First-principles data

Task: estimate the r²SCAN+U result for MgNi3CoO8 (magnesium nickel cobalt oxide) (space group P-1).
Answer: largest atomic magnetic moment 0.92 Bohr magnetons, magnetization 0.09 T and energy gain of the FM state over the most stable alternative spin configuration 214.5 meV per magnetic atom